Calculated properties

Task: estimate the DFT (PBEsol) result for the (001) surface plane of orthorhombic Sc<sub>5</sub>TiIn<sub>6</sub> intermetallic (No. 71) (film 13.3 angstroms in thickness).
Answer: density of states within about 0.2 eV of the Fermi level 0.832 states/eV per atom, spin polarisation near the Fermi level 16.49 % and largest spin moment on one atom 1.075 μB

Q: What does DFT (PBEsol) give for a neutral O<sub>i</sub> center in hexagonal strontium gold arsenide SrAuAs (No. 187) (36 atoms/cell)?
A: The density of states within about 0.4 eV of the Fermi level is 0.166 states/eV per atom.

Q: What does hybrid DFT (HSE06) give for a Ga<sub>Al</sub> center in delafossite CuAlO<sub>2</sub> (No. 166) (1 out of 7)?
A: The theoretical widest gap near the Fermi level is 3.372 eV and the theoretical gap between filled and empty levels is 3.372 eV.

Task: estimate the N12 result for monoclinic calcium iron tantalum oxide CaFeTaO<sub>5</sub> (No. 15).
Answer: onset of strong absorption (10 per μm) 2.285 eV, reflectance at 589 nm 22.45 %, refractive index at 589 nm 2.763, extinction coefficient at 589 nm 0.304, refractive index at 193 nm 1.548 and extinction coefficient at 193 nm 1.196

Task: estimate the DFT (PBEsol) result for a thin (010)-oriented layer of magnesium palladium phosphide MgPd<sub>3</sub>P (approximately 8 Å thick, indexed in the ordered unit cell, with Li on the outermost Mg sites).
Answer: density of states within about 0.2 eV of the Fermi level 0.564 states/eV per atom

Q: What does DFT (PBEsol) give for the (100) surface of MnCu2Zn6 (C2/m) (10.5 Å film) (remark: not the ground state)?
A: The net moment is 0.35 μB per atom.

Q: What does DFT (r2SCAN) give for a sheet of Cr3CoTe8 (C2/m) (1 layer)?
A: The work function is 5.40 eV.

Q: What does TASK give for cubic ordered K<sub>0.5</sub>Na<sub>0.5</sub>TaO<sub>3</sub> (No. 225)?
A: The theoretical widest gap near the Fermi level is 3.273 eV and the theoretical gap between filled and empty levels is 3.273 eV.

Q: What does hybrid DFT (HSE06) give for the (100) surface plane of monoclinic Sr<sub>2</sub>Pt<sub>2</sub>Al<sub>3</sub> intermetallic (No. 12) (film 9.7 angstroms in thickness)?
A: The theoretical band gap is 0.00 eV.

Task: estimate the DFT (PBEsol) result for the (001) surface plane of tetragonal Mg<sub>8</sub>Bi intermetallic (No. 139) (film 8.9 angstroms in thickness).
Answer: surface energy 0.70 J/m²

Task: estimate the MEAM (force field) result for the (10-10) surface of Ti5Co7 (P-3m1) (12.4 Å film).
Answer: surface energy 2.72 J/m²

Task: estimate the hybrid DFT (HSE06) result for a H<sub>Si</sub> center in 2H-SiC (1 out of 24).
Answer: theoretical gap between filled and empty levels 1.492 eV, net spin moment of the cell 1 μB and largest spin moment on one atom 0.373 μB